[PET-OMat-S+D3(BJ) (machine-learned potential)] ordered Rb0.5K0.5SbS2 in C2, biaxially strained by +1.6% in the (001) plane (remark: without LO-TO splitting): highest phonon wavenumber at q = 0 (without LO–TO splitting) = 328 1/cm
[PET-MAD-S 1.6 (machine-learned potential)] Cs2Li2Cd2Se3S in C2: isotropic shear modulus μ (Hill approximation) = 14.79 GPa, Hill Young's modulus E_H = 36.78 GPa, Hill-averaged Poisson ratio = 0.244, polycrystalline P-wave velocity = 3.089 km/s, polycrystalline transverse sound velocity = 1.798 km/s, Θ_D (elastic) = 195.4 K
[r²SCAN] full-Heusler Fe2MnSi, +1.6% biaxial strain in (110), no Poisson relaxation (remark: doubtful): E_strained − E_unstrained = 36.97 meV per atom, ⟨σ_∥⟩ (tension positive) = 1.355 GPa
[HISS] Pb2IrRhN2 in Pmmm: calculated VBM–CBM gap = 0.00 eV
[PET-OMat-S (machine-learned potential)] intermetallic Au2AgZn in P4/mmm: C44 = 40.18 GPa, Hill-averaged Poisson ratio = 0.404, polycrystalline P-wave velocity = 3.195 km/s, polycrystalline transverse sound velocity = 1.284 km/s, Θ_D (elastic) = 168.3 K
[EAM (force field)] intermetallic CoNiCuAl3 in P3m1: isotropic shear modulus μ (Hill approximation) = 22.23 GPa, Hill Young's modulus E_H = 61.43 GPa, C11 = 151.2 GPa, C12 = 65.04 GPa, C13 = 43.53 GPa, C33 = 170.6 GPa
[BEEF-vdW] ZrMoS3Te in P3m1 (remark: doubtful): volume per atom = 22.9 Å^3/atom
[r²SCAN] LaTi2Mn3 in P4/mmm (remark: doubtful): C13 = 43.72 GPa, C33 = 112.1 GPa, C44 = 34.29 GPa, maximum local spin moment = 3.845 μ_B, Hill-averaged Poisson ratio = 0.239, polycrystalline P-wave velocity = 4.151 km/s
[HSE] CaKI2Br in P1: frequency of the highest optical mode at Γ in the computed cell = 196.3 1/cm, formation energy referenced to the R-3 phases of KCaBr3 and KCaI3 = 6.480 meV per atom
[PET-OMat-S (machine-learned potential)] BaSrAl4 in Imm2 (remark: without LO-TO splitting): highest phonon wavenumber at q = 0 (without LO–TO splitting) = 276 1/cm
[GGA-PBEsol] GeSi2 in I41/amd, +0.8% biaxial strain in the (001) plane: calculated minimum direct energy gap = 0.274 eV
[r²SCAN] NbHfB2 (niobium hafnium boride) in Amm2, keeping the NbWB2 lattice: ρ(300 K) = 9.7 μΩ cm